formula & symmetry & case & theory & remark & result \\
\hline
RaBaTe$_6$ & P$\bar{4}$ & - & HSEsol+SOC & doubtful: it includes the strain energy of another functional's geometry & RaTe$_3$–BaTe$_3$ mixing energy (P$\bar{4}$21m endmembers as reference) 0.259 meV atom⁻¹ \\
LuScTe2BrCl & Pmm2 & +1.5% biaxial strain in the (001) plane & HSE06+D3 & - & distance from Lu to its farthest first-shell neighbor 3.008 Å; ε$_{zz}$ (z normal to the (001) plane) -0.592 % \\
ZrHfO$_4$ & Pmmn & [010]–[100] shear strain: +2.25% & TASK & - & calculated smallest direct gap 5.409 eV \\
SrCsH$_2$F & P4/mmm & at 0.5 GPa & r²SCAN+D3(BJ)-ATM & - & calculated electronic band gap 3.1 eV \\
BiBa$_2$SbO$_6$ & R$\bar{3}$ & +2% (0001) biaxial strain & DD-RSH-CAM & - & calculated smallest direct gap 4.810 eV \\
PtFe$_4$Cr & F$\bar{4}$3m & - & rVV10 & doubtful & net spin moment 1.0 μ_B/atom \\
SnSi2 & Imma & at 2 GPa & r2SCAN & - & mean atomic volume 24 A^3/atom \\
AuSrH$_3$ & R3m & - & LDA & doubtful: it relaxed to a cell whose proportions differ from the given one's by over 8% & minimum optical phonon frequency ω$_{min}$ at the Γ point (imaginary modes negative) 93.25 cm-1 \\
K2Zn2AsSb & P-6m2 & - & PBE0 & - & calculated electronic band gap 1.1 eV \\
PdRbO$_6$Br & P312 & - & r²SCAN+D3(BJ)-ATM & - & average electron effective mass 1.89 m_0 \\
Zr$_3$Ru$_4$Ge & Im$\bar{3}$m & - & PET-OMat-S (machine-learned potential) & - & S-wave velocity of the polycrystalline material 2.962 km/s; Debye temperature from elastic constants 387.4 K \\
AlGaN$_2$ & P3m1 & +2.4% (10$\bar{1}$0) biaxial strain, out-of-plane dimension fixed & BEEF-vdW & - & calculated smallest direct gap 2.300 eV \\
PtRuW$_2$ & P4/mmm & - & TPSS & - & mean density of states in a window of roughly ±0.2 eV centred on E$_F$ 0.512 states/eV per atom; average electron speed at the Fermi level 6.106 10⁵ m/s \\
GaBa$_2$ & I4/mmm & - & r2SCAN & - & calculated electronic band gap 0.0 eV \\
KAuC2 & P4/mmm & - & PBEsol & - & static dielectric constant κ 8 \\
InGa5P5Sb & P3m1 & -1.2% biaxial strain in the (0001) plane & r2SCAN & - & mean atomic volume 22 A^3/atom \\
AuV$_5$ & Cmmm & - & PBEsol & - & bulk modulus K 203 GPa \\
Co$_2$Si$_3$ & P$\bar{3}$m1 & - & r2SCAN & - & calculated electronic band gap 0.0 eV \\
TiSc$_3$N$_4$ & Cmmm & - & HSE06 & - & minimum optical phonon frequency ω$_{min}$ at the Γ point (imaginary modes negative) 199.4 cm-1 \\
AuCaAs & P6$_3$mc & - & PBEsol & - & formation energy from the elements -0.9 eV per atom \\
ScI3 & R-3 & +1.5% biaxial strain in the (0001) plane & r2SCAN & - & calculated electronic band gap 2.4 eV \\
Sc$_3$Rb$_3$Te$_4$Se$_2$ & C2/m & - & PBEsol & - & directionally averaged hole effective mass (harmonic mean) 0.307 m_0; polycrystalline shear modulus in the Voigt-Reuss-Hill approximation 20.63 GPa; E$_{VRH}$ 51.63 GPa; highest Gamma-point phonon wavenumber of the calculated cell 246.2 cm-1; RbScTe$_2$–RbScSe$_2$ mixing energy (R$\bar{3}$m endmembers as reference) 12.83 meV atom⁻¹; Poisson's ratio (Voigt–Reuss–Hill average) 0.251 \\
CsCuCl2 & R-3m & - & GLLB-SC & - & calculated smallest direct gap 7.225 eV \\
Mo$_2$W$_2$Si$_7$Ge & I4mm & at 3 GPa & PBEsol & - & mean density of states in a window of roughly ±0.4 eV centred on E$_F$ 0.134 states/eV per atom \\